Simulation summary

| compound | method | remark | result |
|---|---|---|---|
| one Pb atom on free-standing monolayer 1H-MoS2 with one S vacancy in the upper face | r2SCAN+rVV10 | not checked against measurements; assumes that the spin changes freely | barrier to pass through the sheet from where it lands (from above) 7.94 eV; barrier to pass through the sheet from where it lands (from below) 6.10 eV |
| one Mg atom on free-standing monolayer 1H-WSe2 with O in place of one Se of the upper face | HSE06+rVV10 on r2SCAN+rVV10 geometries | not checked against measurements | barrier to pass through the sheet from where it lands (from above) 4.63 eV; barrier to pass through the sheet from where it lands (from below) 4.05 eV |
| single Ag atom on freestanding graphene with an alternating N/O-substituted divacancy of 4 rim atoms | r2SCAN+rVV10 | not checked against measurements | barrier to pass through the sheet from where it lands 1.31 eV |
| single Ta atom on freestanding 1H-WSe2 monolayer with one Se vacancy in the top Se layer | HSE06+rVV10 on r2SCAN+rVV10 geometries | not checked against measurements; from below, a trap on the path costs more to leave; assumes that the spin changes freely | barrier to pass through the sheet from where it lands (from above) 4.51 eV; barrier to pass through the sheet from where it lands (from below) 0.00 eV |
| one Ga atom on free-standing pristine monolayer InSe | r2SCAN+rVV10 | not checked against measurements; may not be converged | barrier to pass through the sheet from where it lands 1.12 eV |
| one Cu atom on suspended single-layer 1T-SnS2 with a closest-spaced pair of V_S, one per face | HSE06+rVV10 on r2SCAN+rVV10 geometries | not checked against measurements | barrier to pass through the sheet from where it lands 0.88 eV |
| one Co atom on free-standing monolayer h-BN with a single B vacancy, at 2% biaxial tension | HSE06+rVV10 on r2SCAN+rVV10 geometries | not checked against measurements; leaving the opening costs more | barrier to pass through the sheet from where it lands 0.13 eV |
| one Ga atom on free-standing graphene with a single C vacancy whose 3 rim atoms are replaced by N | rev-vdW-DF2 on r2SCAN+rVV10 geometries | not checked against measurements; leaving the opening costs more | barrier to pass through the sheet from where it lands 3.36 eV |
| isolated Ca atom on a suspended pristine 1T-SnS2 monolayer | RPBE on r2SCAN+rVV10 geometries | not checked against measurements; a trap on the path costs more to leave | barrier to pass through the sheet from where it lands 1.53 eV |
| one Au atom on free-standing monolayer graphene with a single C vacancy at 4% biaxial stretching | RPBE on r2SCAN+rVV10 geometries | not checked against measurements; leaving the opening costs more | barrier to pass through the sheet from where it lands 1.53 eV |
| single cesium atom on free-standing graphene with a triple vacancy | r2SCAN+rVV10 | not checked against measurements | barrier to pass through the sheet from where it lands 5.93 eV |
| W adatom on a free-standing 1H-WSe2 monolayer with a V_Se2 column vacancy (top and bottom Se of the same column missing) | r2SCAN+rVV10 | not checked against measurements; assumes that the spin changes freely; leaving the opening costs more | barrier to pass through the sheet from where it lands 1.85 eV |
| one Ni atom on free-standing pristine monolayer 1T-HfS2 | r2SCAN+rVV10 | not checked against measurements | barrier to pass through the sheet from where it lands 2.61 eV |
| Zn adatom on a free-standing GaSe monolayer containing a single top-layer Se vacancy | RPBE on r2SCAN+rVV10 geometries | not checked against measurements; a trap on the path costs more to leave; from below, a trap on the path costs more to leave | barrier to pass through the sheet from where it lands (from above) 1.33 eV; barrier to pass through the sheet from where it lands (from below) 1.27 eV |
| one Nb atom on free-standing monolayer 1H-WS2 with two neighbouring empty S columns | RPBE on r2SCAN+rVV10 geometries | not checked against measurements; leaving the opening costs more | barrier to pass through the sheet from where it lands 2.83 eV |
| isolated Bi atom on a suspended pristine 1H-MoTe2 monolayer | HSE06+rVV10 on r2SCAN+rVV10 geometries | not checked against measurements; assumes that the spin changes freely | barrier to pass through the sheet from where it lands 2.71 eV |